DFT results

| crystal | symmetry | theory | nearest neighbours (N–Pt) [Å] | nearest neighbours (Pt–Cl) [Å] |
|---|---|---|---|---|
| C₁₃H₁₀Cl₂N₂PtS | P1̄ | r²SCAN+rVV10 | 1.96 | 2.30 |